Computed values

We ran LC-ωPBE-D3(BJ)/SMD//B3LYP-D4 with no outer waters on the complexation equilibrium [Cr(C$_2$H$_4$NO$_2$)(H$_2$O)$_4$]²⁺ + C$_2$H$_4$NO$_2$⁻ ⇌ [Cr(C$_2$H$_4$NO$_2$)$_2$(H$_2$O)$_2$]⁺ + 2 H$_2$O in water (ligand, in any protonation state: glycinate) (remark: the same calculation in ωB97M-V/SMD missed its lab check; the method's mean absolute error on like measurements is 10.4 log units) and found that its log stability constant (log₁₀ K) at 25 °C is 20.9.
We ran HSE06 on the (Mg$_\text{Al}$–N$_\text{O}$) defect complex in theta-Al$_2$O$_3$ (No. 12) (charge +1, spin 1/2, on the O site with 3 Al at a mean 1.83 Å and the Al site with 6 O at a mean 1.93 Å, about C1 symmetry, nucleus: Mg with 5 O at 1.94 to 2.08 Å, part of the defect, 2.75 Å from the atom with the most spin) and found that its ²⁵Mg quadrupolar coupling constant C$_Q$ is 15.4 MHz, its asymmetry parameter η is 0.36, its spin density integrated over the atom's Voronoi cell is 0.009 electrons, its p-projected spin magnetization within the atom's PAW sphere is 0.001 electrons and its atomic d spin population ρ$_d$ (PAW sphere) is 0.001 electrons.
When an MFM capacitor at V = 0 (film: Pca21 Hf$_{0.5}$Zr$_{0.5}$O$_2$ (001), both electrodes: RuO$_2$ (100) with O termination) (8 cation planes thick, ordered alloy, rutile RuO2 strained to fit the film, abrupt single-domain model, polarization counted from cubic fluorite, with 1/2 O removed and 1/2 F added for each outermost cation at its top interface, polarized away from the top interface) is calculated with r²SCAN+rVV10 (remark: not checked against measurements; sensitive to spin), the electric field across the film thickness (negative when opposing the polarisation) is -6.6 MV/cm.
We ran G0W0@ωB97X-D3(BJ)//ωB97X-D3(BJ) on gaseous Sb(iPr)Cl2 (name: dichloro(isopropyl)antimony) (remark: not checked against measurements) and found that its E$_B$ of occupied level 8 (numbered from the HOMO, degenerate levels grouped) is 14.1 eV, its E$_B$ of occupied level 9 (numbered from the HOMO, degenerate levels grouped) is 14.6 eV, its E$_B$ of occupied level 10 (numbered from the HOMO, degenerate levels grouped) is 15.3 eV, its E$_B$ of occupied level 11 (numbered from the HOMO, degenerate levels grouped) is 15.9 eV, its E$_B$ of occupied level 12 (numbered from the HOMO, degenerate levels grouped) is 17.6 eV and its E$_B$ of occupied level 13 (numbered from the HOMO, degenerate levels grouped) is 19.9 eV.